Tetrakis(dimethylamido)hafnium adsorbed on a full inhibitor layer of (dimethylamino)dimethyl(3,3,3-trifluoropropyl)silane (bound by SiMe2(C2H4CF3)(NMe2) + H* → SiC5H10F3* + C2H7N; 1.7 per nm²), less one molecule per cell, on amorphous HfO2 with 6.7 OH/nm² (lateral cell area: 1.19 nm²) was studied in transition-state theory on ωB97M-V//r2SCAN+rVV10 (remark: not checked against measurements; one patch of a glass that a learned potential made; with estimated vibrations), where its Arrhenius activation energy of molecular desorption at 250 °C equals 1.30 eV, its 150 °C rate constant for desorption as the intact molecule, as log10(k/s⁻¹) equals 3.6, its 250 °C rate constant for desorption as the intact molecule, as log10(k/s⁻¹) equals 6.6 and its 350 °C rate constant for desorption as the intact molecule, as log10(k/s⁻¹) equals 8.6.
Tricarbonyl(trimethylenemethane)ruthenium adsorbed on a full inhibitor layer of 3-hexyne (bound by hexyne + H* → C6H11*; 3.1 per nm²) on O-covered TiN(111) (1 ML O in the sites the next N layer would occupy), 1/3 of the O carrying H (lateral cell area: 1.62 nm²) was studied in r2SCAN+rVV10, where its minimum O(molecule)–H(inhibitor) distance equals 2.62 Å, its h(Ru) of the precursor above the uppermost heavy atom of the unperturbed layer equals 2.6 Å and its Bader charge of the adsorbate equals -0.02 e.